Q: What does the study of doping limits (r²SCAN, against HSE06's band edges) give for rhombohedral InGaO3 in R-3?
A: The upper limit of the Fermi level under n-type doping, measured down from the CBM is -1.10 eV and the E_pin(p-type) − E_VBM is 1.36 eV.

Task: estimate the the study of doping limits (r²SCAN, against HSE06's band edges) result for pyrite-type SnO2 in Pa-3.
Answer: upper limit of the Fermi level under n-type doping, measured down from the CBM -2.32 eV, E_pin(p-type) − E_VBM 1.30 eV and lesser of the p-type doping limit above E_V and the n-type doping limit below E_C -2.32 eV

Task: estimate the the study of doping limits (r²SCAN, against HSE06's band edges) result for tetragonal MnGaSi in I4mm.
Answer: upper limit of the Fermi level under n-type doping, measured down from the CBM 0.42 eV, E_pin(p-type) − E_VBM 1.40 eV and max(n-type doping limit below CBM, p-type doping limit above VBM) 1.40 eV

Task: estimate the the study of doping limits (r²SCAN, against HSE06's band edges) result for orthorhombic ordered ZnSn0.5Ge0.5N2 in Pmn2_1.
Answer: upper limit of the Fermi level under n-type doping, measured down from the CBM -0.32 eV, E_pin(p-type) − E_VBM 0.74 eV and lesser of the p-type doping limit above E_V and the n-type doping limit below E_C -0.32 eV

Q: What does the study of doping limits (r²SCAN+rVV10, against HSE06's band edges) give for cubic antiperovskite Na3OBr?
A: The upper limit of the Fermi level under n-type doping, measured down from the CBM is -0.77 eV and the E_pin(p-type) − E_VBM is 0.15 eV.

Q: What does the study of doping limits (r²SCAN, against HSE06's band edges) give for hexagonal Al4SnC4 in P6_3mc?
A: The upper limit of the Fermi level under n-type doping, measured down from the CBM is 1.91 eV and the E_pin(p-type) − E_VBM is 0.41 eV.

Task: estimate the the study of doping limits (r²SCAN, against HSE06's band edges) result for stannite CuZn2InS4.
Answer: upper limit of the Fermi level under n-type doping, measured down from the CBM 0.44 eV and E_pin(p-type) − E_VBM 0.42 eV

Q: What does the study of doping limits (r²SCAN, against HSE06's band edges) give for MgSeO3 in Pnma?
A: The upper limit of the Fermi level under n-type doping, measured down from the CBM is 2.44 eV and the E_pin(p-type) − E_VBM is 0.57 eV.

Q: What does the study of doping limits (r²SCAN, against HSE06's band edges) give for monoclinic ordered Mg0.125Cd0.875O in Cm?
A: The upper limit of the Fermi level under n-type doping, measured down from the CBM is -2.09 eV and the E_pin(p-type) − E_VBM is 0.41 eV.

Task: estimate the the study of doping limits (r²SCAN, against HSE06's band edges) result for monoclinic YBiO4 in P2/c.
Answer: upper limit of the Fermi level under n-type doping, measured down from the CBM -0.26 eV and E_pin(p-type) − E_VBM 1.22 eV

Task: estimate the the study of doping limits (r²SCAN+rVV10, against HSE06's band edges) result for orthorhombic LiInS2 in Pna2_1.
Answer: upper limit of the Fermi level under n-type doping, measured down from the CBM 0.01 eV, E_pin(p-type) − E_VBM 0.85 eV and max(n-type doping limit below CBM, p-type doping limit above VBM) 0.85 eV

Task: estimate the the study of doping limits (r²SCAN+rVV10, against HSE06's band edges) result for rhombohedral Cs4BaI6 in R-3c.
Answer: upper limit of the Fermi level under n-type doping, measured down from the CBM -0.05 eV, E_pin(p-type) − E_VBM 0.76 eV and max(n-type doping limit below CBM, p-type doping limit above VBM) 0.76 eV

Q: What does the study of doping limits (r²SCAN+rVV10, against HSE06's band edges) give for monoclinic ordered ZnTe0.5S0.5 in Cm?
A: The upper limit of the Fermi level under n-type doping, measured down from the CBM is 0.23 eV, the E_pin(p-type) − E_VBM is -0.62 eV and the lesser of the p-type doping limit above E_V and the n-type doping limit below E_C is -0.62 eV.

Task: estimate the the study of doping limits (r²SCAN, against HSE06's band edges) result for tetragonal Si2BP in I-42d.
Answer: upper limit of the Fermi level under n-type doping, measured down from the CBM -0.87 eV, E_pin(p-type) − E_VBM 0.12 eV and lesser of the p-type doping limit above E_V and the n-type doping limit below E_C -0.87 eV

Task: estimate the the study of doping limits (r²SCAN+rVV10, against HSE06's band edges) result for Ga3O3N in R-3m.
Answer: upper limit of the Fermi level under n-type doping, measured down from the CBM -0.15 eV and E_pin(p-type) − E_VBM 2.69 eV

Task: estimate the the study of doping limits (r²SCAN, against HSE06's band edges) result for rhombohedral Ho3ScO6 in R-3.
Answer: upper limit of the Fermi level under n-type doping, measured down from the CBM 0.04 eV and E_pin(p-type) − E_VBM 0.67 eV